PBE+D3(BJ) gives trigonal Hf3 Se8 Te2 V2 [P3m1, trigonal] a unit-cell edge length a of 3.627 Å, a cell parameter along the c axis of 30.06 Å, a ρ_calc of 7.393 g/cm3 and a mean nearest-neighbour distance of 2.628 Å.